Calculated properties

| Formula | Theory | Remark | Result |
|---|---|---|---|
| tetragonal ZrO2(001)/cubic BeSe(100), coincidence cell 2 | r2SCAN+rVV10 | - | work of separation 2.05 J/m²; shortest distance across 1.62 Å; interface dipole -0.875 eV |
| monoclinic Y2SiO5(20-1)/monoclinic Lu2SiO5(20-1) | r2SCAN+rVV10 | - | work of separation 2.66 J/m²; shortest distance across 2.13 Å; interface dipole -0.331 eV |
| trigonal PtSe2(0001)/cubic Li2Te(111) | r2SCAN+rVV10 | this method failed a lab check: work of separation | work of separation 0.316 J/m² |
| hexagonal MoS2(0001)/cubic InP(111)B | r2SCAN+rVV10 | - | work of separation 0.351 J/m²; shortest distance across 2.62 Å; interface dipole -0.274 eV |
| bcc Mo(110)/tetragonal CuMnAs(001) | r2SCAN+rVV10 | - | work of separation 4.47 J/m²; shortest distance across 2.58 Å; contact potential -0.0344 eV |
| Ia-3 Y2O3(110) on R3m GeTe(11-20) | r2SCAN+rVV10 | - | work of separation 0.816 J/m²; shortest distance across 1.84 Å; interface dipole -1.92 eV |
| Nb2C(0001) (anti-CdI2 type) covered by Cu(111) | r2SCAN+rVV10 | - | work of separation 4.26 J/m²; work of adhesion (at most twice the metal's surface energy) 3.71 J/m²; contact angle 0 degrees; spacing 2.19 Å |
| hexagonal Sr(0001)/B2 TiTc(110), coincidence cell 4 | r2SCAN+rVV10 | - | work of separation 1.90 J/m²; shortest distance across 2.89 Å; contact potential -1.97 eV |